{"compound": "low-cristobalite SiO2(101) with 4.9 single silanol groups per square nanometre", "system": "reaction O-SiMe3* + WF6 → O-WF5* + SiMe3F (inhibitor's displacement; following O-H* + SiMe3(NMe2) → O-SiMe3* + HNMe2; the grafted Si is bonded to one O of the surface), 1.63 nm² cell", "method": "r2SCAN+rVV10", "Bader atomic charge Q(O) of the reacting atom in the transition-state structure [e]": -1.49, "Bader atomic charge Q(Si) of the reacting atom in the transition-state structure [e]": 2.98, "Bader atomic charge Q(W) of the reacting atom in the transition-state structure [e]": 3.45, "Bader atomic charge Q(F) of the reacting atom in the transition-state structure [e]": -0.73}
{"compound": "adsorbed WCl6 on the clean (001) surface of C54-TiSi2", "system": "coverage 0.64 per nm², intact", "method": "rev-vdW-DF2", "remark": "the thin slab distorts; the surface is metastable, as it has a lower form; at best metastable, as a reacted form is lower in r2SCAN+rVV10", "shortest interfacial Cl-Ti bond, adsorbate Cl to substrate Ti [Å]": 2.40}
{"compound": "a-Al2O3 (7.2 OH/nm²)", "system": "reaction Mo(CO)6 → Mo(CO)5* + CO at a full inhibitor layer of butyltrihydroxysilane (bound by Si(nBu)(OH)3 + OH* → SiC4H11O3* + H2O; 3.6 per nm²), less one molecule per cell,, 1.11 nm² cell", "method": "rev-vdW-DF2//r2SCAN+rVV10", "remark": "not checked against measurements; one patch of a glass that a learned potential made; the slab has a lower form", "ΔE‡ relative to the separated reactants [eV]": 1.88, "activation barrier from the adsorbed state [eV]": 2.47, "ΔE, separated reactants → adsorbed products [eV]": 1.86, "reaction energy between isolated reactants and isolated products [eV]": 1.24}
{"compound": "CH4/graphene (one molecule, free-standing sheet, one C6 ring missing, 6 rim C replaced by O)", "method": "r2SCAN+rVV10", "remark": "r2SCAN+rVV10 missed its lab check on the few such cases measured", "permeation TS energy (gas-phase reference) [eV]": 0.74, "adsorption energy at the physisorption minimum (negative for binding) [eV]": -0.149, "penetration barrier relative to the physisorption minimum [eV]": 0.89}
{"compound": "Lu5Ge3C", "space_group": "#193", "system": "r2SCAN structure", "method": "HSE06 + Boltzmann transport with a constant mean free path", "remark": "the same calculation in r2SCAN missed its lab check; so anisotropic that a polycrystal's value can lie far from the mean", "ordinary low-field Hall coefficient RH for B ∥ a at 295 K (negative for electrons) [×10⁻¹⁰ m³/C]": 10.5, "ordinary Hall coefficient R0 in the low-field limit (T = 295 K, H ∥ c, negative for electrons) [×10⁻¹⁰ m³/C]": -15.4, "orientationally averaged weak-field ordinary Hall coefficient at 295 K [×10⁻¹⁰ m³/C]": 1.87}
{"compound": "an isolated pair of neutral Mg and Cu atoms", "system": "lowest electronic state found, head-on collision, by centre-of-mass energy", "method": "scalar-relativistic r2SCAN", "remark": "not checked against measurements", "apsis of the collision at 1000 eV [Å]": 0.4399, "apsis of the collision at 3000 eV [Å]": 0.2909}
{"compound": "the reaction NH3* + O* → NH2* + OH* on N-terminated ε-TaN(10-11)", "method": "optB88-vdW//rev-vdW-DF2", "remark": "not checked against measurements", "surface reaction energy ΔE, each adsorbate in its own cell [eV]": -0.11}
{"compound": "bare W(110)", "system": "reaction SiMe2Cl2 → SiC2H6* + Cl* + Cl* (in which further bonds part too; SiMe2Cl2 = dichlorodimethylsilane), 1.13 nm² cell", "method": "optB88-vdW//r2SCAN+rVV10", "remark": "not checked against measurements; other bonds change too", "reaction energy from the separated reactants to the adsorbed products, with the surface annealed [eV]": -2.98}
{"compound": "Al substituting for Ni at the Σ3 (112)[1-10] symmetric tilt grain boundary in CsCl-type NiAl", "system": "4.98 solute atoms per nm²", "method": "LAK + Landauer transport", "remark": "the same calculation in r2SCAN missed its lab check on pure metals' clean boundaries; the solute changed the boundary's structure; may not be converged", "ΔγGB (specific resistance change from the clean GB) [fΩ m²]": 0.239, "area-normalized resistance [fΩ m²]": 0.545, "average probability of electron reflection [%]": 36.3, "Landauer conductance per unit area [×10¹⁵ S/m²]": 0.6662}
{"compound": "α-TeO2", "system": "Si-for-O substitution", "method": "HSE06", "remark": "this charge state isn't settled", "dNN(Si–O) at q = -1 [Å]": 1.61, "Si dopant offset from the lattice site at q = -1 [Å]": 1.90}
{"compound": "surface reaction Al(CH3)2F_ads → Al(CH3)2_ads + F_ads on CoAl(110), Al/Co termination", "method": "optB88-vdW//rev-vdW-DF2", "remark": "the same calculation in rev-vdW-DF2 missed its lab check", "Ea from the adsorbed reactant [eV]": 0.53, "apparent activation barrier, referenced to the gas-phase reactant [eV]": -0.80}
{"compound": "clean (100) surface of TiN", "system": "reaction [C5H4N]* + Mo(PhEt)2 → [C5H4N]Mo(PhEt)* + PhEt (Mo(PhEt)2 = bis(ethylbenzene)molybdenum) at a full inhibitor layer of pyridine (bound by pyridine → C5H4N* + ½ H2; 4.5 per nm²), less one molecule per cell,, 1.78 nm² cell", "method": "optB88-vdW//r2SCAN+rVV10", "remark": "not checked against measurements; from a constrained structure, not a true saddle", "activation barrier from the adsorbed state [eV]": 2.56}
{"compound": "the gas-phase dissociative electron attachment e⁻ + TiF2(NMe2)2 → TiF2(NMe2) + NMe2⁻", "method": "B2GP-PLYP-D3(BJ)//ωB97X-D3(BJ)", "remark": "not checked against measurements", "thermochemical reaction threshold ΔE(0 K) [eV]": 2.87}
{"compound": "Ru", "space_group": "#194", "system": "substitutional Si impurity", "method": "r2SCAN", "remark": "not checked against measurements", "dissolution energy of Si, referenced to bulk Si [eV]": -0.54}
{"compound": "D8m Mo5Si3", "method": "r2SCAN+rVV10//rev-vdW-DF2", "heat of formation at 298 K from harmonic phonons [eV/atom]": -0.413}
{"compound": "gas-phase dissociative ionization e⁻ + BMe2(NEt2) → BMe(NEt2)⁺ + CH3 + 2 e⁻", "method": "B2GP-PLYP-D3(BJ)//ωB97X-D3(BJ)", "remark": "not checked against measurements", "thermochemical reaction threshold ΔE(0 K) [eV]": 9.63}
{"compound": "Co", "space_group": "#225", "system": "H interstitial migration, ferromagnetic, at the highest saddle for diffusion in three dimensions, H next to 3 Co", "method": "RPBE", "minimum H-Co distance [Å]": 1.59, "H offset from the nearest ideal Co position [Å]": 1.45, "site-to-site distance d for the H jump [Å]": 1.54}
{"compound": "fluorine-doped R3m InGaZnO4 with a dopant concentration of 1.4×10²¹ cm⁻³ (2.78% of the oxygen sites)", "system": "crystal with Ga and Zn in separate layers, periodic array of neutral dopants, site beside 1 Ga and 3 Zn, at the undoped r2SCAN lattice, site symmetry m, no spin-orbit coupling", "method": "TASK on r2SCAN geometries", "remark": "the same calculation in HSE06 missed its lab check; another form is close in energy, and other methods may prefer it", "calculated Eg(charged) − Eg(neutral) for the undoped host with as many extra electrons in jellium [eV]": -0.034, "blue shift of the absorption edge of the undoped host at the same electron concentration in jellium [eV]": 1.243, "optical effective mass of the undoped host with the same number of electrons added in a jellium background [m_e]": 0.473, "Drude plasma frequency of the pristine host with the same electron concentration and a uniform compensating background [eV]": 1.99}
{"compound": "monoclinic ZrO2", "system": "N-for-O substitution, charge 0, spin 1/2, on the O site with 3 Zr at a mean 2.09 Å, about C1 symmetry", "method": "PBEsol on HSE06 geometries", "remark": "this charge is never the stable one", "integrated spin density summed over all N sites [electrons]": 0.76, "integrated spin density summed over all O sites [electrons]": 0.24, "integrated spin density summed over all Zr sites [electrons]": 0.00}
{"compound": "the gas-phase reaction CH3C(O)OH + cyclo[OSiH2OSiH2OSiH2] → CH3C(O)OSiH2OSiH2OSiH2OH", "system": "second reactant: a molecular model of a siloxane ring of three Si; surface modeled: silica", "method": "PW6B95-D3(BJ)//ωB97X-D3(BJ)", "remark": "not checked against measurements", "H(products) − H(reactants) at 298 K [kJ/mol]": -21.9}
{"compound": "aqueous conversion of [RuF3(OH)(H2O)2] (octahedral, triplet) to [RuF3(OH)(H2O)2] (octahedral, singlet)", "method": "PBE0-D3(BJ)/SMD//B3LYP-D4 with no outer waters", "remark": "not checked against measurements", "standard Gibbs free energy change at 25 °C [kJ/mol]": 84.4}
{"compound": "zincblende Ge0.5Si0.5", "space_group": "#216", "system": "In-for-Ge substitution, ordered model, charge -1", "method": "HSE06", "direction-independent on-site spring constant k of indium [eV/Å²]": 11.2}
{"compound": "gas-phase dissociative ionization e⁻ + BMe3(NH3) → BMe2(NH3)⁺ + CH3 + 2 e⁻", "method": "ωB97M-V//ωB97X-D3(BJ)", "remark": "not checked against measurements", "thermochemical reaction threshold ΔE(0 K) [eV]": 8.65}
{"compound": "Si-doped orthorhombic Pbcn HfO2 with 6.25% of cation sites doped", "system": "clamped to the polar phase's (111) plane at +1% biaxial strain, in its own lowest orientation, one quasi-random Hf30Si2O64 cell", "method": "HSE06 on r2SCAN+rVV10 geometries", "remark": "not checked against measurements", "offset of the highest occupied level from that of the polar Pca2_1 film, aligned at the anions [eV]": -0.16, "conduction band edge relative to that of the polar Pca21 film, with levels aligned at the anions [eV]": 0.22}